Simulation summary

| crystal | space group | case | theory | remark | result |
|---|---|---|---|---|---|
| SrV2O2F8 | C2/m | electron carriers | HSE06 + spin-orbit coupling | The electrons are so heavy that they may hop rather than move in bands, which the calculation assumes | maximum power factor divided by relaxation time at 300 K 5.7 ×10¹⁰ W/(m K² s); maximum power factor divided by relaxation time at 600 K 4.3 ×10¹⁰ W/(m K² s); maximum power factor divided by relaxation time at 900 K 3.1 ×10¹⁰ W/(m K² s) |
| Rb2SiF6 | Fm-3m | electron carriers | r2SCAN + spin-orbit coupling | - | maximum power factor divided by relaxation time at 300 K 3.1 ×10¹⁰ W/(m K² s); maximum power factor divided by relaxation time at 600 K 8.6 ×10¹⁰ W/(m K² s); maximum power factor divided by relaxation time at 900 K 16 ×10¹⁰ W/(m K² s) |
| YCuPb | P63mc | electron carriers | r2SCAN + spin-orbit coupling | The undoped crystal's own electrons and holes change the coefficient by 10 μV/K or more up to 10²¹ per cm³ at 300 K, up to 10²¹ at 600 K and up to 10²¹ at 900 K, and the second set's often at heavier doping and lower temperature too. Those values hang on the overlap, and on giving electrons and holes the same relaxation time. r2SCAN can close a real gap. HSE06 gives these bands no gap | maximum power factor divided by relaxation time at 300 K 2.3 ×10¹⁰ W/(m K² s); maximum power factor divided by relaxation time at 600 K 9.1 ×10¹⁰ W/(m K² s); maximum power factor divided by relaxation time at 900 K 17 ×10¹⁰ W/(m K² s) |
| CaTiTeO6 | P-31c | electrons | r2SCAN + spin-orbit coupling | - | maximum power factor divided by relaxation time at 300 K 8.5 ×10¹⁰ W/(m K² s); maximum power factor divided by relaxation time at 600 K 17 ×10¹⁰ W/(m K² s); maximum power factor divided by relaxation time at 900 K 21 ×10¹⁰ W/(m K² s) |
| La(H2PO2)3 | P-1 | electron carriers | r2SCAN + spin-orbit coupling | The electrons are so heavy that they may hop rather than move in bands, which the calculation assumes | maximum power factor divided by relaxation time at 300 K 0.84 ×10¹⁰ W/(m K² s); maximum power factor divided by relaxation time at 600 K 0.61 ×10¹⁰ W/(m K² s); maximum power factor divided by relaxation time at 900 K 0.49 ×10¹⁰ W/(m K² s) |
| HfO2 | Pca21 | valence-band holes | HSE06 + spin-orbit coupling | - | maximum power factor divided by relaxation time at 300 K 14 ×10¹⁰ W/(m K² s); maximum power factor divided by relaxation time at 600 K 35 ×10¹⁰ W/(m K² s); maximum power factor divided by relaxation time at 900 K 49 ×10¹⁰ W/(m K² s) |
| Rb4OBr2 | I4/mmm | electron carriers | HSE06 + spin-orbit coupling | - | maximum power factor divided by relaxation time at 300 K 2.6 ×10¹⁰ W/(m K² s); maximum power factor divided by relaxation time at 600 K 7.3 ×10¹⁰ W/(m K² s); maximum power factor divided by relaxation time at 900 K 13 ×10¹⁰ W/(m K² s) |
| PtAlTaO6 | P42nm | electron carriers | HSE06 + spin-orbit coupling | - | largest ratio of power factor to scattering time at 300 K with a thermopower of at least 100 μV/K in magnitude 3.2 ×10¹⁰ W/(m K² s) |
| RbTl(SO4)2 | R32 | electron carriers | HSE06 + spin-orbit coupling | - | maximum power factor divided by relaxation time at 300 K 3.7 ×10¹⁰ W/(m K² s); maximum power factor divided by relaxation time at 600 K 5.2 ×10¹⁰ W/(m K² s); maximum power factor divided by relaxation time at 900 K 4.7 ×10¹⁰ W/(m K² s) |
| MgBe2P2 | P-3m1 | electron carriers | r2SCAN + spin-orbit coupling | - | largest ratio of power factor to scattering time at 900 K with a thermopower of at least 100 μV/K in magnitude 27 ×10¹⁰ W/(m K² s) |
| Pd3Bi2S2 | I213 | valence-band holes | r2SCAN + spin-orbit coupling | The undoped crystal's own electrons and holes change the coefficient by 10 μV/K or more up to 10²¹ per cm³ at 300 K, up to 10²¹ at 600 K and up to 10²¹ at 900 K, and the second set's often at heavier doping and lower temperature too. Those values, of which some even have their sign reversed, hang on the overlap, and on giving electrons and holes the same relaxation time. r2SCAN can close a real gap | maximum power factor divided by relaxation time at 300 K 0.0029 ×10¹⁰ W/(m K² s); maximum power factor divided by relaxation time at 600 K 0.0059 ×10¹⁰ W/(m K² s) |
| Ba3In2O5F2 | I4/mmm | electron carriers | r2SCAN + spin-orbit coupling | - | maximum power factor divided by relaxation time at 300 K 3.2 ×10¹⁰ W/(m K² s); maximum power factor divided by relaxation time at 600 K 8.6 ×10¹⁰ W/(m K² s); maximum power factor divided by relaxation time at 900 K 14 ×10¹⁰ W/(m K² s) |
| HfCuGe | I4/mmm | electrons | HSE06 + spin-orbit coupling | - | maximum power factor divided by relaxation time at 300 K 0.14 ×10¹⁰ W/(m K² s); maximum power factor divided by relaxation time at 600 K 0.36 ×10¹⁰ W/(m K² s); maximum power factor divided by relaxation time at 900 K 0.34 ×10¹⁰ W/(m K² s) |
| BaY2Si2O7F2 | P-1 | valence-band holes | HSE06 + spin-orbit coupling | The holes are so heavy that they may hop rather than move in bands, which the calculation assumes | maximum power factor divided by relaxation time at 300 K 3.7 ×10¹⁰ W/(m K² s); maximum power factor divided by relaxation time at 600 K 3.6 ×10¹⁰ W/(m K² s); maximum power factor divided by relaxation time at 900 K 3.4 ×10¹⁰ W/(m K² s) |
| CuBS2 | I-42d | valence-band holes | r2SCAN + spin-orbit coupling | - | maximum power factor divided by relaxation time at 300 K 25 ×10¹⁰ W/(m K² s); maximum power factor divided by relaxation time at 600 K 52 ×10¹⁰ W/(m K² s); maximum power factor divided by relaxation time at 900 K 63 ×10¹⁰ W/(m K² s) |
| BiRhS | P213 | electron carriers | r2SCAN + spin-orbit coupling | The undoped crystal's own electrons and holes change the coefficient by 10 μV/K or more up to 10¹⁹ per cm³ at 600 K and up to 10²⁰ at 900 K, and the second set's often at heavier doping and lower temperature too. Those values, of which some even have their sign reversed, hang on the gap, and on giving electrons and holes the same relaxation time. r2SCAN usually makes a gap too narrow. HSE06 gives these bands a gap of 0.74 eV | maximum power factor divided by relaxation time at 300 K 25 ×10¹⁰ W/(m K² s); maximum power factor divided by relaxation time at 600 K 62 ×10¹⁰ W/(m K² s); maximum power factor divided by relaxation time at 900 K 85 ×10¹⁰ W/(m K² s) |
| SrSn3Se4 | Pm | valence-band holes | r2SCAN + spin-orbit coupling | The undoped crystal's own electrons and holes change the coefficient by 10 μV/K or more up to 10¹⁸ per cm³ at 900 K, and the second set's often at heavier doping and lower temperature too. Those values hang on the gap, and on giving electrons and holes the same relaxation time. r2SCAN usually makes a gap too narrow. HSE06 gives these bands a gap of 0.83 eV | maximum power factor divided by relaxation time at 300 K 4.2 ×10¹⁰ W/(m K² s); maximum power factor divided by relaxation time at 600 K 15 ×10¹⁰ W/(m K² s); maximum power factor divided by relaxation time at 900 K 28 ×10¹⁰ W/(m K² s) |
| wolframite InNbO4 | - | valence-band holes | r2SCAN + spin-orbit coupling | - | maximum power factor divided by relaxation time at 300 K 21 ×10¹⁰ W/(m K² s); maximum power factor divided by relaxation time at 600 K 35 ×10¹⁰ W/(m K² s); maximum power factor divided by relaxation time at 900 K 38 ×10¹⁰ W/(m K² s) |
| CuPt-ordered InGaAs2 | R3m | holes | r2SCAN + spin-orbit coupling | The undoped crystal's own electrons and holes change the coefficient by 10 μV/K or more up to 10¹⁸ per cm³ at 300 K, up to 10¹⁹ at 600 K and up to 10¹⁹ at 900 K, and the second set's often at heavier doping and lower temperature too. Those values, of which some even have their sign reversed, hang on the gap, and on giving electrons and holes the same relaxation time. r2SCAN usually makes a gap too narrow. HSE06 gives these bands a gap of 0.38 eV | largest ratio of power factor to scattering time at 300 K with a thermopower of at least 100 μV/K in magnitude 5.3 ×10¹⁰ W/(m K² s); largest ratio of power factor to scattering time at 600 K with a thermopower of at least 100 μV/K in magnitude 22 ×10¹⁰ W/(m K² s) |
| ordoñezite (ZnSb2O6) | - | valence-band holes | HSE06 + spin-orbit coupling | - | maximum power factor divided by relaxation time at 300 K 41 ×10¹⁰ W/(m K² s); maximum power factor divided by relaxation time at 600 K 63 ×10¹⁰ W/(m K² s); maximum power factor divided by relaxation time at 900 K 68 ×10¹⁰ W/(m K² s) |
| C4H6FKN2O6S | P-1 | electron carriers | r2SCAN + spin-orbit coupling | The electrons are so heavy that they may hop rather than move in bands, which the calculation assumes | maximum power factor divided by relaxation time at 300 K 3.1 ×10¹⁰ W/(m K² s); maximum power factor divided by relaxation time at 600 K 2.4 ×10¹⁰ W/(m K² s); maximum power factor divided by relaxation time at 900 K 1.8 ×10¹⁰ W/(m K² s) |
| scheelite-type NdAsO4 | - | electron carriers | r2SCAN + spin-orbit coupling | - | maximum power factor divided by relaxation time at 300 K 24 ×10¹⁰ W/(m K² s); maximum power factor divided by relaxation time at 600 K 56 ×10¹⁰ W/(m K² s); maximum power factor divided by relaxation time at 900 K 75 ×10¹⁰ W/(m K² s) |
| Ag2ZrTeO6 | R-3 | electron carriers | HSE06 + spin-orbit coupling | - | maximum power factor divided by relaxation time at 300 K 9.1 ×10¹⁰ W/(m K² s); maximum power factor divided by relaxation time at 600 K 29 ×10¹⁰ W/(m K² s); maximum power factor divided by relaxation time at 900 K 53 ×10¹⁰ W/(m K² s) |
| Cu2Al2TeSe3 | C2 | valence-band holes | HSE06 + spin-orbit coupling | - | maximum power factor divided by relaxation time at 300 K 11 ×10¹⁰ W/(m K² s); maximum power factor divided by relaxation time at 600 K 35 ×10¹⁰ W/(m K² s); maximum power factor divided by relaxation time at 900 K 56 ×10¹⁰ W/(m K² s) |